KPN2 (Fd-3m) by MACE-MPA-0 (machine-learned potential) => formation energy -0.55 eV/atom
Ti3Al5 (Cmmm) by GGA-PBEsol => electron-phonon coupling constant λ 0.267, electrons' mean free path at 300 K 6.394 nm
Hf2IrNi3 (R-3m) by SOGGA11 => density of states within about 0.2 eV of the Fermi level 0.833 states/eV per atom
ordered Zr0.5Ti0.5MoSi2 (Pm) by PET-MAD-S 1.6 (machine-learned potential) (remark: doubtful: it relaxed to a cell whose proportions differ from the given one's by over 8%; without LO-TO splitting) => highest zone-center phonon 452 cm-1
SrMgAu2Ge2 (P-3m1) by GGA-PBEsol => resistivity times mean free path, ρλ (in the basal plane) 16.25 10⁻¹⁶ Ω m², resistivity times mean free path, ρλ (along c) 18.88 10⁻¹⁶ Ω m², Poisson's ratio (Hill average) 0.288, longitudinal speed of sound in a polycrystal 3.704 km/s, transverse speed of sound in a polycrystal 2.021 km/s, elastic Debye temperature 244.6 K
YSH (P6_3/mmc), ε_biax = +2% in the (11-20) plane, all other strains zero by GLLB-SC => theoretical band gap 3.95 eV
CaPt5Bi6 (R32) by HSE06 (remark: doubtful: the cell and its end members may not have kept one structure) => energy of mixing from CaBi and PtBi in the P63/mmc structure -14.26 meV/atom
HgGa2S2Se2 (C2), +1.5% shear deformation between [100] and [010] by TASK => theoretical band gap 2.34 eV